First-principles data

| Formula | Space group | Case | Functional | Remark | Result |
|---|---|---|---|---|---|
| Nd₂(C₄H₄O₄)₂(C₂O₄)·2H₂O | P1̄, triclinic | - | r2SCAN+rVV10 | - | single-particle level of the hole polaron measured from the VBM 3.13 eV; E_ST(h⁺) 1.22 eV |
| Ga₂InAg₃Se₆ | I4̄, tetragonal | silver vacancy (V_Ag) | the study of a defect (r2SCAN+rVV10, against HSE06's band edges) | - | formation energy of the defect with the Fermi level at mid-gap, under growth conditions that favour it 0.10 eV |
| Bi₃SbTe₆ | P2₁/m, monoclinic | - | hybrid DFT (HSE06) | - | theoretical minimum direct energy gap 1.01 eV |
| In₂Mg₇ | P3̄1m, trigonal | - | DFT (r2SCAN) | - | crystallographic density D_x 3.24 g/cc; energy relative to competing phases 51 meV atom⁻¹; energy of cohesion 1.91 eV per atom; Fermi-level density of states 0.33 per eV per atom |
| IrRu₇O₁₆ | Immm, orthorhombic | - | DFT (r2SCAN) | - | incompressibility 265 GPa |
| Ca₂SrP₂ | P3̄m1, trigonal | - | DFT (r2SCAN) | - | formation energy per atom -1.4 eV per atom |
| γ-Al₁₂Mg₁₇(211) surface | - | - | DFT (r2SCAN) | - | E_surf 0.8 J m-2 |
| Zr₅N₂(112) surface | C2/c, monoclinic | - | DFT (r2SCAN) | - | E_surf 1.9 J m-2 |
| SnGa₂Te(110) surface | I4̄2d, tetragonal | - | band alignment in G0W0 (on r2SCAN's bands) | - | G0W0 ionization potential 5.09 eV; EA (G0W0) 4.44 eV; G0W0 driving force for photocatalytic hydrogen evolution at pH 7 -0.42 eV; G0W0 driving force for oxygen evolution at pH 7 -0.16 eV; lesser of the water reduction and oxidation margins at pH 7 from G_0W_0 band edges of the most stable face -0.42 eV |
| SbAsTe₃ | C2/m, monoclinic | - | hybrid DFT (HSE06) | - | theoretical E_g 0.5 eV |
| Sn₂Hf₄CN | P3̄m1, trigonal | - | DFT-PBEsol | - | formation energy per atom -1.0 eV per atom |
| CuZn2InSe4 | I-42m | - | hybrid DFT (HSE06) | - | atomic volume 24 Å^3/atom |
| β-AlCo(110) surface | - | - | RPBE | - | RPBE-calculated adsorption energy E_ads for OH -0.35 eV; DFT (RPBE) adsorption energy for Cl* -1.05 eV; RPBE adsorption energy of Cl relative to that of OH -0.695 eV |
| ZnCd₇Cu₁₆Si₈S₃₂ | Cm, monoclinic | - | hybrid DFT (HSE06) | - | crystallographic density D_x 4.18 g/cc; energy relative to competing phases 2 meV atom⁻¹ |
| Th3Rh7Be2 | R-3m | - | DFT (r2SCAN) | - | formation energy per atom -0.8 eV per atom |
| Lu₄SiS₃ | I4/mmm, tetragonal | - | r2SCAN+rVV10 | - | formation energy per atom -1.9 eV per atom |
| PbBa₄O₆ | R3̄c, rhombohedral | - | DFT (r2SCAN) | - | atomic volume 19 Å^3/atom |
| MoIn₂₀Bi₁₁Se₄₈ | P1, triclinic | - | r2SCAN+rVV10 | - | crystallographic density D_x 6.22 g/cc; energy of cohesion 3.20 eV per atom |
| Cr5Se8 | C2/m | - | r2SCAN+rVV10 | - | crystallographic density D_x 5.67 g/cc; energy relative to competing phases 21 meV atom⁻¹; energy of cohesion 3.89 eV per atom; Fermi-level density of states 0.30 per eV per atom |
| Mn₃Cd₂O₈ | C2/m, monoclinic | - | r2SCAN (on a learned potential's structures, which DFT didn't relax again where its forces were small, with any size correction from that potential's own relaxations) | here with no correction for the supercell's size | diffusion barrier of oxygen vacancies along the easiest route 1.22 eV |
| Sn₁₅HfH₆₄ | P1, triclinic | - | hybrid DFT (HSE06) | - | theoretical E_g 4.7 eV |
| Ir2AsO6 | C2/m | (001) surface | r2SCAN+rVV10 | - | E_surf 0.4 J m-2 |
| hcp Sc | P63/mmc | no spin | r2SCAN+rVV10 | - | formation energy per atom 0.0 eV per atom |
| VBi₃O₇(010) surface | P1̄, triclinic | - | DFT (r2SCAN) | perhaps lowered by a distortion | E_surf 0.4 J m-2 |
| LiCu15P16N32 | I-4 | - | r2SCANh | - | formation energy per atom -0.4 eV per atom |
| In₃Pd₇ | C2/m, monoclinic | - | DFT (r2SCAN) | - | crystallographic density D_x 11.11 g/cc; energy relative to competing phases 2 meV atom⁻¹; energy of cohesion 4.13 eV per atom; Fermi-level density of states 0.28 per eV per atom |
| Zr2TiO6 | Pbcn | - | DFT (r2SCAN) | - | formation energy per atom -3.6 eV per atom |
| Sr2V3O9 | Cc | - | r2SCAN+U | - | crystallographic density D_x 4.23 g/cc; energy relative to competing phases -6 meV atom⁻¹ |
| L21 InZrPd₂ | - | pair: In Zr | a learned potential, in random cells that it relaxed and DFT didn't | - | E_ord (MLIP energies, cells relaxed with the MLIP and not DFT) 129 meV atom⁻¹ |
| Ti₂CN | R3̄m, rhombohedral | - | the RPA on formation and cohesion (on r2SCAN's orbitals) | from hcp Ti | RPA formation energy -1.38 eV per atom |
| CuNa₆Ge₂ | R3̄m, rhombohedral | - | DFT (r2SCAN) | - | modulus of elasticity in shear 10 GPa; Young's modulus E 26 GPa |
| BaSn3O4 | P-62c | interstitial Pd | the study of a defect (r2SCAN, against HSE06's band edges) | - | formation energy of the defect with the Fermi level at mid-gap, under growth conditions that favour it 1.33 eV; interstitial E_f at E_F = E_g/2 (elemental chemical potential) 0.32 eV |